{"formula": "polar Pca2₁ phase of Hf0.5Zr0.5O2 with 6.25 cat.% Gd and compensating vacancies on 1.56% of O sites", "case": "epitaxially strained to the (111) plane of the polar phase at +1% biaxial strain, in its own lowest-energy orientation, single Hf15Zr15Gd2O63 SQS", "xc": "r2SCAN+rVV10", "remark": "not checked against measurements", "energy relative to the polar Pca21 film [meV per formula unit]": 0.0}
{"formula": "In-Zn-O in the amorphous phase (In:Zn at. ratio 1:2)", "case": "O atom (of a hydroxyl; neighbours In at 2.09 Å (which has 5 O), In at 2.17 Å (6 O); H at 0.980 Å; 0.98 Å from the defect) at interstitial H (charge +1; as a hydroxyl; nearest metals Zn at 2.3 Å, In at 2.6 Å, In at 2.8 Å, In at 2.9 Å and Zn at 3.2 Å)", "xc": "r2SCAN ΔSCF", "remark": "a learned potential made the glass; without the cell's charged background, about 0.2 eV higher per unit of positive charge", "core-level O 1s binding-energy shift (relative to its element's mean in the defect-free film) [eV]": 1.37}
{"formula": "rutile (100) TiO2/SiO2 SL", "case": "1 and 1 cation planes in turn, stress-free, space group Cmmm, the ideal rutile cell's axes", "xc": "PBEsol on r2SCAN+rVV10 geometries", "remark": "this method missed its lab check", "optical permittivity along a": 5.29, "optical permittivity along b": 5.29, "optical permittivity along c": 6.55}
{"formula": "amorphous In-Ga oxide (In:Ga = 1:1)", "case": "O atom (neighbours Ga at 1.83 Å (which has 4 O), Ga at 1.92 Å (3 O), In at 2.14 Å (4 O); 2.86 Å from the defect) at an O vacancy (charge +1; the missing O was bonded to 3 Ga; nearest metals Ga at 1.9 Å, Ga at 2.2 Å, Ga at 2.2 Å, Ga at 3.3 Å and In at 3.3 Å)", "xc": "DFT-r2SCAN", "remark": "a learned potential made the glass; it may ionize in a larger cell; this form is never the stable one in HSE06", "net s spin on the atom (in its PAW sphere) [electrons]": 0.009, "net p spin on the atom (in its PAW sphere) [electrons]": 0.033}
{"formula": "V_O in a-In-Ga-Zn-O (In:Ga:Zn = 5:1:3)", "case": "N = 168 atoms, sample 4, EF − E_CBM = 0, with respect to ½O2", "xc": "DD-PBE0", "remark": "a learned potential made the glass; not checked against measurements; corrected for the glass's own relaxation", "formation energy at the most stable site (charge +2) [eV]": 2.28}
{"formula": "layered hexagonal phase of GaN with a gadolinium cation fraction of 8.33%, constrained to stay flat", "case": "pinned to the wurtzite polymorph's (0001) surface mesh, biaxial in-plane strain of -3%, cation disorder from a single Ga44Gd4N48 SQS", "xc": "r2SCAN+rVV10", "effective coordination number of Ga": 3.2, "mean bond length of Ga [Å]": 1.861, "effective coordination number of Gd": 3.9, "mean bond length of Gd [Å]": 2.247, "effective coordination number of N": 3.0, "mean bond length of N [Å]": 1.865}
{"formula": "an isolated pair of neutral Ca and Ba atoms", "case": "lowest electronic state found, relative to the separate atoms", "xc": "scalar-relativistic r2SCAN", "remark": "not checked against measurements", "interaction energy (2.2 Å apart) [eV]": 3.099, "interaction energy (2.4 Å apart) [eV]": 1.509, "interaction energy (2.6 Å apart) [eV]": 0.657, "interaction energy (2.8 Å apart) [eV]": 0.173, "interaction energy (3 Å apart) [eV]": -0.087, "interaction energy (3.25 Å apart) [eV]": -0.192}
{"formula": "Si2H6 on O-precovered Ru(0001) (11.8 O/nm²)", "case": "supercell area of 1.02 nm²", "xc": "optB88-vdW//rev-vdW-DF2", "remark": "the same calculation in rev-vdW-DF2 missed its lab check on clean surfaces; it may split as it lands", "adsorption energy (negative if bound) [eV]": -0.63}